{"compound": "AlZn2Cu3Pt8Ni2", "space_group": "P4/mmm, No. 123", "system": "(101) facet", "method": "RPBE", "adsorption energy of H by RPBE [eV]": -0.44, "adsorption energy of OH by RPBE [eV]": 0.01, "adsorption energy of H less that of OH by RPBE [eV]": -0.45}
{"compound": "Co4GeP3", "space_group": "Pm", "system": "(011) surface", "method": "RPBE", "adsorption energy of H by RPBE [eV]": -0.21}
{"compound": "PtRhSb2", "space_group": "P-6m2, No. 187", "system": "(10-10) facet, slab: large", "method": "RPBE", "adsorption energy of H by RPBE [eV]": -0.21, "adsorption energy of S by RPBE [eV]": -0.18, "adsorption energy of H less that of S by RPBE [eV]": -0.03}
{"compound": "Al4CuFe3", "space_group": "P4/mmm, No. 123", "system": "(001) facet, slab: large", "method": "RPBE", "adsorption energy of H by RPBE [eV]": -0.35, "adsorption energy of N by RPBE [eV]": -0.87, "adsorption energy of H less that of N by RPBE [eV]": 0.52}
{"compound": "Cu12AsSe3S2", "space_group": "P-1", "system": "(001) surface, slab: large", "method": "RPBE", "remark": "relaxed again to a c axis 6% longer than its try's", "adsorption energy of H by RPBE [eV]": 0.66, "adsorption energy of CO by RPBE [eV]": -0.37, "adsorption energy of H less that of CO by RPBE [eV]": 1.03}
{"compound": "RuBa6O8", "space_group": "I4/mmm, No. 139", "system": "(001) facet, slab: large", "method": "RPBE", "adsorption energy of H by RPBE [eV]": -0.43, "adsorption energy of CO by RPBE [eV]": -0.73, "adsorption energy of H less that of CO by RPBE [eV]": 0.30}
{"compound": "Ir4GaGe3", "space_group": "Pm", "system": "(011) surface", "method": "RPBE", "adsorption energy of H by RPBE [eV]": -0.47, "adsorption energy of OH by RPBE [eV]": -0.09, "adsorption energy of H less that of OH by RPBE [eV]": -0.38}
{"compound": "TlMo3Se3", "space_group": "P63/m", "system": "(10-10) surface", "method": "RPBE", "remark": "relaxed again to a volume 11% larger than its try's", "adsorption energy of H by RPBE [eV]": 0.68, "adsorption energy of OH by RPBE [eV]": -0.02, "adsorption energy of H less that of OH by RPBE [eV]": 0.70}